We ran HISS on Ge4SSeTe2 in R3m and found that its calculated widest gap in the density of states around EF is 0.662 eV and its calculated HOMO-LUMO gap is 0.662 eV.